DFT results

Formula & Symmetry & Case & Method & Density of states within about 0.4 eV of the Fermi level [states/eV per atom] \\
\hline
ScNbPd14 & P4/mmm, #123 & V_Pd^{0} (site 1 of 5), 32-atom host supercell & OFR2 & 1.035 \\
SrMgAgAl2 & Imm2, #44 & V_Al^{0} (5-fold site), 25-atom host supercell & DFT-HSE06 & 0.440 \\